Simulation summary

formula; system; theory; remark; initial-state Zr 3d binding-energy shift (relative to the mean line inside the monoclinic ZrO2) [eV]
ZrO2 (monoclinic, (001) orientation) on SiO2 (amorphous); model's only Zr atom bonded to five O in the monoclinic ZrO2 in a stack; PBEsol on HSE06 geometries; "atoms' shifts narrowly missed their lab check; one small model of the interface"; -0.27